Task: estimate the r²SCAN+rVV10 result for an isolated slab of 5 cation layers cleaved from bulk Fm-3m fluorite CeO2 parallel to (111) (per face and per 51 Å² cell: 1 O exchanged, each for 2 Cl) (remark: not checked against measurements).
Answer: d_1,2 (cation layers numbered from the surface, mean of both surfaces) 3.120 Å and d_2,3 (cation layers numbered from the surface, mean of both surfaces) 3.135 Å